PBEsol on rescaled r2SCAN geometries run on additional C atom in a-Ti35Al15N50, averaged over supercells, no ZPE correction (remark: not checked against measurements; the glass itself settled at a saddle, which makes this unsure; a most stable site has a host atom moved to another place, and a lower one may have been missed; a site's energy may be too low, if the glass itself settled; an unconverged hop may be higher; the glass itself settled at a site, which makes this unsure; for H in metallic glasses such barriers are mostly above the measured ones; a learned potential made the glass) finished: activation energy of diffusion = 3.09 eV
PBEsol on rescaled r2SCAN geometries run on an extra S atom in amorphous Ta4N5, mean over cells, without zero-point energy (remark: not checked against measurements; a most stable site has a host atom moved to another place, and a lower one may have been missed; a site's energy may be too low, if the glass itself settled; leaves out a cell with no converged saddle; for H in metallic glasses such barriers are mostly above the measured ones; a learned potential made the glass) finished: activation energy of diffusion = 3.95 eV
RPBE on rescaled r2SCAN geometries run on an extra B atom in amorphous TaN, mean over cells, without zero-point energy (remark: not checked against measurements; the glass itself settled at a site, which makes this unsure; a most stable site has a host atom moved to another place, and a lower one may have been missed; for H in metallic glasses such barriers are mostly above the measured ones; a learned potential made the glass) finished: activation energy of diffusion = 3.06 eV
PBEsol on rescaled r2SCAN geometries run on additional O atom in a-NbN, one cell, highest saddle on the easiest endless route, nearby Nb at 1.97, 2.06, 2.10, 2.35 Å, excluding ZPE (remark: not checked against measurements; a most stable site has a host atom moved to another place, and a lower one may have been missed; for H in metallic glasses such barriers are mostly above the measured ones; a learned potential made the glass) finished: activation energy of diffusion = 2.85 eV
r2SCAN run on additional Br atom in a-Ru50Ta50, in one cell, at the highest saddle of the easiest endless path, with nearby atoms Ru 2.33, Ta 2.39, Ta 2.50, Ru 2.61, Ru 2.71, Ta 2.74, Ta 2.77, Ta 2.85 Å away, without zero-point energy (remark: not checked against measurements; a most stable site has a host atom moved to another place, and a lower one may have been missed; the chain of hops may not join up in DFT; for H in metallic glasses such barriers are mostly above the measured ones; a learned potential made the glass) finished: activation energy of diffusion = 2.59 eV
PBEsol on rescaled r2SCAN geometries run on additional F atom in a-Ru72B28, in one cell, at the highest saddle of the easiest endless path, with nearby atoms Ru 2.05, B 2.18, Ru 2.23, Ru 2.26, Ru 2.27, Ru 2.48 Å away, without zero-point energy (remark: not checked against measurements; a site's energy may be too low, if the glass itself settled; a most stable site has a host atom moved to another place, and a lower one may have been missed; for H in metallic glasses such barriers are mostly above the measured ones; a learned potential made the glass) finished: activation energy of diffusion = 2.00 eV
PBEsol on rescaled r2SCAN geometries run on additional S atom in a-Ti42Si8N50, in one cell, at the highest saddle of the easiest endless path, with nearby atoms Ti 2.36, Ti 2.54, N 2.55, Ti 2.56, N 2.64, Ti 2.67, Ti 2.74, Ti 2.98 Å away, without zero-point energy (remark: not checked against measurements; the glass itself settled at a site, which makes this unsure; a most stable site has a host atom moved to another place, and a lower one may have been missed; for H in metallic glasses such barriers are mostly above the measured ones; a learned potential made the glass) finished: activation energy of diffusion = 4.94 eV
PBEsol on rescaled r2SCAN geometries run on additional O atom in a-WN, averaged over supercells, no ZPE correction (remark: not checked against measurements; one hop may have a higher saddle; an unconverged hop may be higher; leaves out a cell with no converged saddle; for H in metallic glasses such barriers are mostly above the measured ones; a learned potential made the glass) finished: activation energy of diffusion = 2.43 eV
RPBE on rescaled r2SCAN geometries run on additional B atom in a-Ti35Al15N50, in one cell, at the highest saddle of the easiest endless path, with nearby atoms N 1.43, N 1.44, Ti 2.23, Ti 2.33, Ti 2.53 Å away, without zero-point energy (remark: not checked against measurements; a site's energy may be too low, if the glass itself settled; a cell of the glass isn't fully settled; the settled glass's own saddles weren't calculated, which makes the barrier unsure; a most stable site has a host atom moved to another place, and a lower one may have been missed; for H in metallic glasses such barriers are mostly above the measured ones; a learned potential made the glass) finished: activation energy of diffusion = 2.85 eV
r2SCAN run on additional F atom in a-Ta50N32O18, averaged over supercells, no ZPE correction (remark: not checked against measurements; a site's energy may be too low, if the glass itself settled; a cell of the glass isn't fully settled; the settled glass's own saddles weren't calculated, which makes the barrier unsure; a most stable site has a host atom moved to another place, and a lower one may have been missed; for H in metallic glasses such barriers are mostly above the measured ones; a learned potential made the glass) finished: activation energy of diffusion = 3.14 eV
RPBE on rescaled r2SCAN geometries run on additional He atom in a-WSi2, averaged over supercells, no ZPE correction (remark: not checked against measurements; a most stable site has a host atom moved to another place, and a lower one may have been missed; for H in metallic glasses such barriers are mostly above the measured ones; a learned potential made the glass) finished: activation energy of diffusion = 2.47 eV
PBEsol on rescaled r2SCAN geometries run on an extra N atom in amorphous W4N, in one cell, at the highest saddle of the easiest endless path, with nearby atoms W 1.91, W 1.96, W 2.03, W 2.17 Å away, without zero-point energy (remark: not checked against measurements; the glass itself settled at a site, which makes this unsure; the glass itself settled at a saddle, which makes this unsure; exchange with the host's own atoms wasn't searched, and may be easier; for H in metallic glasses such barriers are mostly above the measured ones; a learned potential made the glass) finished: activation energy of diffusion = 2.27 eV